Calculations on Al3 Si1 [Pm-3m] with r2SCAN+rVV10 yield a magnetization M of 0.00 Bohr magnetons per atom. With r2SCAN, we obtain for B1 Cd1 Ga1 O4 [Ccc2] a magnetization M of 0.00 Bohr magnetons per atom. With r2SCAN, we obtain for Ga1 S3 Sc4 [Cmmm] a magnetization M of 0.00 Bohr magnetons per atom. With r2SCAN, we obtain for Ca2PtO4 [I4/mmm] a magnetization M of 0.00 Bohr magnetons per atom.